crystal & symmetry & functional & remark & result \\
\hline
cadmium zinc sulfide Cd$_5$ZnS$_6$ & Cm & GLLB-SC & - & calculated E$_{gap}$ 2.40 eV \\
Pb7Se6Te & C2/m & r²SCAN & doubtful: it includes the strain energy of another functional's geometry & ΔH$_f$ -0.66 eV per atom \\
barium cobalt vanadium oxide Ba$_3$CoVO$_7$ & Aea2 & PBE+U & - & unit-cell parameter a 5.597 Å; b-axis lattice constant 5.597 Å; lattice parameter c 22.39 Å \\
TiCo2Hg & Fm-3m & r²SCAN & - & average Fermi velocity 2.830 10⁵ m/s \\